DFT results

When Ga4Co5Mn (P4/mmm) is calculated with DFT (r2SCAN), the mean phonon frequency (Mn) is 236 cm-1, the mean phonon frequency (Co) is 203 cm-1 and the mean phonon frequency (Ga) is 191 cm-1.